Computed values

r²SCAN+rVV10 run on ordered MgSe0.75S0.25 (I-42m), (103) surface plane finished: surface energy per unit area = 0.81 J m⁻²
r²SCAN run on MgNi3Cu2 (R3m), (11-20) surface plane finished: surface energy per unit area = 1.76 J m⁻²
r²SCAN run on LuGaF6 (R-3), (01-12) surface plane finished: surface energy per unit area = 0.79 J m⁻²
r²SCAN run on K4Bi3SbO12 (P-1), (111) surface finished: surface energy per unit area = 0.26 J m⁻²